Computed values

Calculations on tungsten on the gallium site in Ga3AlP4 (P-43m) (ordered alloy) with r2SCAN with HSE06 band edges yield a highest stable charge state of 1 e and a minimum stable charge state of -1 e.
With DD-RSH-CAM, we obtain for a sodium interstitial defect in zinc blende ZnS (remark: a lower state may be missing; this method missed its lab check) a highest stable charge state of 1 e and a minimum stable charge state of 0.00 e.
Calculations on a platinum interstitial defect in zinc blende cadmium sulfide (F-43m) with r2SCAN with HSE06 band edges (remark: a lower state may be missing; a further charge may be stable) yield a highest stable charge state of 2 e and a minimum stable charge state of 0.00 e.
With r2SCAN with HSE06 band edges, we obtain for a gold interstitial defect in MgZnO2 (Pmc21) (ordered alloy) (remark: a lower state may be missing; a further charge may be stable) a highest stable charge state of 2 e and a minimum stable charge state of 0.00 e.
With DD-RSH-CAM, we obtain for tellurium on the phosphorus site in GaAl3P4 (P-43m) (ordered alloy) (remark: a further charge may be stable; this method missed its lab check) a highest stable charge state of 1 e and a minimum stable charge state of 0.00 e.
Calculations on tellurium on the sulfur site in Zn4SeS3 (P-43m) (ordered alloy) with r2SCAN with HSE06 band edges (remark: a further charge may be stable) yield a highest stable charge state of 1 e and a minimum stable charge state of 0.00 e.
With HSE06, we obtain for vanadium (V, which isn't a vacancy) on Cu's site in Cu2O (Pn-3m) (remark: this method missed its lab check) a highest stable charge state of 1 e and a minimum stable charge state of 0.00 e.
Calculations on F on Sb's site in Al2SbAs (P-4m2) (an ordered alloy) with HSE06 (remark: a charge may not be stable) yield a highest stable charge state of 2 e and a minimum stable charge state of 0.00 e.
Calculations on germanium on the gallium site in Ga7AlAs8 (F-43m) (ordered alloy, Wyckoff position 4a, coordinated by 4 As at an average distance of 2.46 Å) with DD-RSH-CAM (remark: this method missed its lab check) yield a highest stable charge state of 1 e and a minimum stable charge state of 0.00 e.
Calculations on a nickel interstitial defect in WO3 (tungsten trioxide) (P21/c) with DD-RSH-CAM (remark: a lower state may be missing; a further charge may be stable; this method missed its lab check) yield a highest stable charge state of 4 e and a minimum stable charge state of 0.00 e.
Calculations on a boron interstitial defect in galena (lead sulfide) (Fm-3m) with HSE06 (remark: a lower state may be missing; a further charge may be stable; this method missed its lab check) yield a highest stable charge state of 3 e and a minimum stable charge state of 0.00 e.
Calculations on scandium on the lithium site in ferroelectric lithium tantalate (R3c) with DD-RSH-CAM (remark: a further charge may be stable) yield a highest stable charge state of 2 e and a minimum stable charge state of 0.00 e.